Computed values

Calculations on free-standing 2H-MoS2 ML with Ru at one Mo site and an H atom adsorbed beside it with HSE (remark: not checked against measurements) yield a binding energy of the complex (energy cost of separating the pair) for neutral pair from neutral constituents of 1.37 eV.

With r²SCAN, we obtain for Mo_Si–V_Si defect complex in tetragonal molybdenum disilicide [I4/mmm] (remark: not checked against measurements; uses lower magnetic states in which it wasn't relaxed; may not be converged with the cell's size) a binding energy of the complex (energy cost of separating the pair) for Si vacancy and Mo on Si's site of 1.99 eV.

Calculations on the Se_S + V_S pair on opposite faces of a free-standing 2H-WS2 monolayer with HSE (remark: not checked against measurements) yield a binding energy of the complex (energy cost of separating the pair) for neutral pair from neutral constituents of -0.06 eV.